[r²SCAN+rVV10] α-cristobalite SiO₂(101) terminated by 4.9 non-geminal single silanol groups per nm², reaction O-Ni(iPr-amd)* + N2H4 → O-Ni(NHNH2)* + HiPr-amd (co-reactant's ligand exchange; following O-H* + Ni(iPr-amd)2 → O-Ni(iPr-amd)* + HiPr-amd; the grafted Ni is bonded to one O and one OH of the surface; iPr-amd = N,N'-diisopropylacetamidinato), cell cross-section 1.63 nm² parallel to the surface (remark: the reference surface isn't in its lowest form; the reference surface relaxed to a lower form; the surface rearranged as it relaxed): QTAIM (Bader) charge of the reacting Ni atom at the transition state = 0.94 e, QTAIM (Bader) charge of the reacting H atom at the transition state = 0.52 e